compound, symmetry, system, method, remark, result, measured
nickel palladium boride (Ni9Pd2B10), Pm-3m, -, r²SCAN, -, elastic shear modulus 93 GPa; E 247 GPa, -
lanthanum cobalt nitride (La2CoN2), I4/mmm, -, r²SCAN, the magnetic order is undecided, total magnetic moment per atom 0.00 μB/atom, -
Sc3WRe5 intermetallic, R-3m, (10-14) surface, GGA-PBEsol, -, surface energy γ 2.94 J/m2, -
LuAlO3, R3c, -, r²SCAN, -, density 8.30 g/cm3; E_hull (compound itself excluded from the hull) 60 meV/atom; cohesive energy of the solid 6.85 eV per atom, "LuAlO3 (perovskite, Pnma): density = 8.3 g/cm³ (single crystal, Ce-activated)"